Computed values

| formula | space group | system | theory | remark | result |
|---|---|---|---|---|---|
| gaseous ZnH(NEt2) | - | name: (diethylamido)hydridozinc | binary-encounter-Bethe (BEB) theory on G0W0 levels//ωB97X-D3(BJ) | not checked against measurements | ⟨σ_ion v⟩ for Maxwellian electrons at kT_e = 2 eV 6e-16 m³/s; ⟨σ_ion v⟩ for Maxwellian electrons at kT_e = 3 eV 4e-15 m³/s; ⟨σ_ion v⟩ for Maxwellian electrons at kT_e = 5 eV 2.4e-14 m³/s; ⟨σ_ion v⟩ for Maxwellian electrons at kT_e = 10 eV 1.2e-13 m³/s |
| α-Al2O3 | R-3c | Rh_Al center, charge +1, spin 1/2, about C1 symmetry, nucleus: O with 3 Al at 1.86 to 2.01 Å and 1 Rh at 1.94 Å, 1.94 Å from the atom with the most spin | DD-PBE0 on HSE06 geometries | - | isotropic ¹⁷O HFCC -7.83 MHz; ¹⁷O anisotropic hfi parameter (A∥ − a)/2 -11.5 MHz; ¹⁷O NQCC -5.00 MHz; site spin magnetisation (Voronoi-cell integration) 0.056 electrons |
| the reactant complex of the gas-phase protolysis MoOCl3 + N2H4 → MoO(NH2NH)Cl2 + HCl | - | doublet | ωB97X-D3(BJ) | - | distance between the H and Cl atoms that become bonded in the reaction 2.65 angstrom; Mayer bond order for the hydrogen–chlorine bond established in the course of the reaction 0.04 |
| ordered Ga0.5Al0.5Sb | P-4m2 | Se_Sb center, ordered alloy, elemental reference states for all atomic chemical potentials | HSE | not checked against measurements | formation energy (EF = Eg/2) -0.41 eV; most stable charge state with the Fermi level at midgap 1 e; formation energy in the +1 charge state with the Fermi level at the valence band maximum -0.96 eV |
| In-Ga-Zn oxide (amorphous, 5:1:6 metal atomic ratio) | - | Zn atom (bonded to 4 O; 2.80 Å from the defect) at interstitial H (charge -1; as a hydroxyl; nearest metals Zn at 2.6 Å, In at 2.7 Å, Ga at 2.8 Å, Zn at 2.8 Å and In at 2.8 Å) | r²SCAN | not checked against measurements; a learned potential made the glass; it may ionize in a larger cell; metals trap two of the electrons, and in HSE06 such forms are almost never as stable as charge +1; without the cell's charged background, about 0.2 eV higher per unit of positive charge; with the core hole its sign may differ | Zn 1s binding energy shift in the initial-state approximation, relative to the Zn mean in the pristine film 0.78 eV; initial-state Zn 1s core-level shift (CLS) from the same atom's binding energy in the pristine structure 0.17 eV |
| reaction La(NCO)3(g) + e⁻ → La(NCO)2⁺(g) + NCO(g) + 2e⁻ | - | - | PBE0-D3(BJ)//ωB97X-D3(BJ) | not checked against measurements | thermodynamic threshold energy at 0 K 10.87 eV |
| baddeleyite-type HfO2 | - | Li_i–Ca_Hf complex, charge 0, spin 1/2, about C1 symmetry, nucleus: Hf with 7 O at 2.05 to 2.24 Å, 2.12 Å from the atom with the most spin | DD-PBE0 on HSE06 geometries | this charge is never the stable one | site spin magnetisation (Voronoi-cell integration) -0.006 electrons |
| an adlayer of atomic B on Rh(100) | - | 1.16 nm² cell | rev-vdW-DF2 | the surface itself rearranges; may be far too high, as forms that rebuild the surface were set aside; the thin slab's top layer has slid | work function at a coverage of 16.3 per nm² 5.68 eV; average Bader charge per adsorbate at a coverage of 16.3 nm⁻² 0.18 e; work function at a coverage of 19.8 per nm² 5.62 eV; average Bader charge per adsorbate at a coverage of 19.8 nm⁻² 0.16 e; work function at a coverage of 20.7 per nm² 5.61 eV; average Bader charge per adsorbate at a coverage of 20.7 nm⁻² 0.15 e |
| C | Fd-3m | interstitial C next to interstitial C, charge -1, C1 symmetry, local vibrational mode: the 3rd highest of 9 found about its light atoms, mainly a stretch of C-C | HSE06 at r2SCAN's lattice | - | harmonic frequency ω 1755 cm^-1 |
| the transition state of the gas-phase addition MoOCl4 + HCOOH → Mo(HCOO)(OH)Cl4 | - | singlet path | ωB97X-D3(BJ) | - | breaking H–O bond length 3.26 angstrom; bond order (Mayer) of the H–O bond undergoing cleavage 0.00; forming Mo–O bond length 1.88 angstrom; Mayer bond order of the forming Mo-O bond 1.02; forming H–O bond length 0.97 angstrom; Mayer bond order of the forming H-O bond 0.92 |
| SiH3(NMe2) adsorbed on α-cristobalite SiO2(101) with 4.9 Cl per nm² | - | 0.61 intact molecules per nm² | ωB97M-V//r2SCAN+rVV10 | not checked against measurements | adsorption energy E_ads (negative = exothermic) -0.42 eV |
| amorphous Zn2SiO4 | - | reaction Zn-O + H2 → Zn-H + H-O of one molecule with one Zn-O bond, at one 2.07 Å bond picked as typical, with the attacked Zn bonded to 5 O, and the leaving O to 1 Si and 3 Zn at angles of 96°, 117° and 121° to the bond | r2SCAN+rVV10 | a learned potential made the glass; reducing the cations instead may be far more favourable; a higher saddle may lie on the way | computed HOMO–LUMO gap of the transition-state cell at Γ 2.67 eV |
| Si–Cl bond-breaking reaction in water between HF and the Si(SiH3)3–Cl cluster model of halogen-etched Si | - | +1 explicit H2O, [etchant] = 1 M, associative route | DLPNO-CCSD(T)/CBS//B3LYP-D4 plus ωB97M-V/SMD solvation | this method missed its lab check | ΔG of the reactant complex vs. separated reactants (25 °C) 33.8 kJ/mol; ΔGIM relative to the sum of the isolated reactants (adduct intermediate, T = 25 °C) 57.1 kJ/mol; ΔGPC relative to isolated reactants (T = 25 °C) 36.4 kJ/mol |
| initially bare MgO(100) after substitution of 5.7 O/nm² by S | - | simulation cell with a 1.41 nm² cross-section parallel to the surface | rev-vdW-DF2//r2SCAN+rVV10 | a rebuilt layer, which a real surface needn't reach | shift of the vacuum level from the unmodified surface, relative to the potential deep in the slab 1.93 eV |
| adatom of phosphorus on the (100)-oriented molybdenum surface | - | P areal density 1.3 nm⁻², minimum-energy site | rev-vdW-DF2 | - | P height above the topmost atoms of the clean surface 1.11 angstrom; d_min(P–Mo) 2.48 angstrom; q_Bader(P) -0.88 e |
| HOCl + SiH(OH)(GeH3)2 reaction yielding HCl + SiH(OH)(GeH3)(OGeH3) in water | - | in pure water, 1 M undissociated molecules, continuum solvation only | LC-ωPBE-D3(BJ)/SMD//B3LYP-D4 | checked against only a few measurements | ΔG_rxn at 25 °C -368.4 kJ/mol |
| amorphous HfOF2 | - | reaction Hf* + 4 F* + 2 PMe3(g) → Hf vacancy + HfF4(PMe3)2(g) at a top Hf atom (originally bonded to 6 F), 1.39 nm² cell | ωB97M-V//r2SCAN+rVV10 | not checked against measurements; one site of one small amorphous model | overall ΔE per removed atom 1.37 eV |
| In-Ga-Zn oxide (amorphous, 1:1:2 metal atomic ratio) | - | O vacancy with one H 2.2 Å away (charge 0; as H on metal; the missing O was bonded to 2 Ga and 1 Zn; the metals nearest to the vacant site are Ga at 1.9 Å, Zn at 2.5 Å, Ga at 2.7 Å, Zn at 3.1 Å and Zn at 3.2 Å) | HSE06 on r2SCAN geometries | not checked against measurements; a learned potential made the glass; this form is never the stable one in HSE06 | second-moment width √M2 of the full In, Ga and H ESR hyperfine envelope 84.7 mT; RMS field spread σB of the whole In, Ga and H EPR hyperfine pattern about its center of gravity (largest single-nucleus contribution excluded) 5.5 mT; normalized participation ratio of the spin density (~160-atom cell) 0.026 |
| fluorinated (-111)-oriented slab of monoclinic HfO2 with 18.3 × 10¹⁴ fluorine atoms per cm² | - | reaction Hf* + 4 F* + 4 Hhfac(g) → Hf vacancy + Hf(hfac)4(g) + 4 HF(g) at a top Hf atom (originally bonded to 6 F; already out on the surface, 6.3 Å from its lattice site), reconstructed surface, 1.31 nm² cell | ωB97M-V//r2SCAN+rVV10 | r2SCAN+rVV10 missed its lab check on which materials etch; the surface has many rebuilt forms, and lower ones may exist; the surface is metastable, as it has a lower form | overall ΔE per removed atom 1.62 eV |
| amorphous-phase Ga2O3 | - | O atom (neighbours Ga at 1.81 Å (which has 4 O), Ga at 1.86 Å (5 O), Ga at 2.15 Å (5 O)), defect-free, melt-quenched sample 6, broadened by 1 eV, energy scale aligned to the experimental peak of ZnO | LAK with a full core hole on r2SCAN geometries | not checked against measurements; a learned potential made the glass | O K-edge XAS peak cross-section (1st of 4 peaks) 1.08 Mb; oxygen K-edge photoabsorption cross section at peak 2 of 4 0.89 Mb; O K-edge XANES intensity at the top of peak 3 of 4 (as a cross section) 0.83 Mb; photoabsorption cross-section σ at O K-edge peak 4 of 4 0.38 Mb |
| clean Ta-terminated θ-TaN(0001) | - | ordered monolayer of the carboxylic acid C11H5F17O2 (R-COOH → RCOO* + ½ H2, R = 1H,1H,2H,2H-perfluorodecyl), molecules packed at 3.36 per nm², 1 to a cell | r2SCAN+rVV10 on rev-vdW-DF2 geometries | this kind of calculation missed its lab check; such changes were mostly too negative; a carboxylate has bent over, and binds through its carbon too | WF shift vs. uncoated substrate -0.68 eV |
| P-4m2 phase of GaAlAs2 in which silicon substitutes for 12.5% of the aluminum atoms (1.4×10²¹ dopants per cm³) | - | ordered alloy supercell, periodic charge-neutral doping, pristine r2SCAN lattice constants, SOC not included | TASK on r2SCAN geometries | not checked against measurements | valence-band shift ΔEv relative to the undoped crystal, aligned at the host cores -0.070 eV; Bloch character retained by the valence band edge 99 %; projection of the VBM state onto Si 0.7 %; doping-induced conduction band edge shift (aligned at the host cores) -0.114 eV; conduction-band-edge spectral weight after doping 97 %; Si contribution to the conduction band minimum 2.1 % |
| amorphous InGaZnO4 with 6.9 OH per nm² | - | reaction O-H* + O-SiHCl2* → (O)2SiHCl* + HCl (later ligand exchange; following O-H* + SiHCl3 → O-SiHCl2* + HCl; the grafted Si is bonded to one O of the surface), 1.16 nm² cell | transition-state theory on r2SCAN+rVV10 | this method missed its lab check on barriers; may be largely strain; one patch of a glass that a learned potential made | log k (base 10, s⁻¹), 100 °C 3.8; log k (base 10, s⁻¹), 200 °C 5.5; log k (base 10, s⁻¹), 300 °C 6.5; log k (base 10, s⁻¹), 400 °C 7.3 |
| Si-doped InSb (F-43m, 9.0×10²⁰ cm⁻³, 6.25% of Sb sites substituted) | - | periodic dopant array, charge state q = 0, cell fixed to the undoped r2SCAN+rVV10 lattice, no SOC | r²SCAN | not checked against measurements | band velocity at the Fermi surface normalized to the undoped band's (corrected for the dopant array's band folding) 1; band-unfolding weight on the Fermi surface 97 %; Si contribution to the band at the Fermi level 3.4 %; Fermi-surface band character from the original atom on the dopant site, before substitution 4.9 % |